Simulation summary

compound; symmetry; case; measured; method; result
C10H10Br2N2Pd; C2/m, monoclinic; -; -; rVV10; calculated min. direct gap 1.882 eV
C4H8N10S8; P-1; -; -; vdW-DF2; volume per atom 15 Å^3/atom
Y2CoPt; P4/mmm, tetragonal; -; -; DFT-LDA; net magnetic moment μ 0.0 μB/atom
SnPt3S8; C2/m, monoclinic; (100) plane strained biaxially by -2.4%; -; HSE06 hybrid DFT; calculated band gap Eg 1.8 eV
RbAsH4; C2; -; -; DFT (PBEsol); formation energy from the elements 0.0 eV per atom
GeSe2; P-3m1; -; GeSe2 (phase not stated): formation enthalpy = -0.32198 eV/atom (298.15 K); rev-vdW-DF2; formation energy from the elements -0.1 eV per atom
TaW7; Cmmm; -; -; LAK; DOS within ~0.2 eV of EF 0.329 states/eV per atom
ZnSnSe; P3m1; -; -; r2SCAN+SOC; calculated band gap Eg 0.0 eV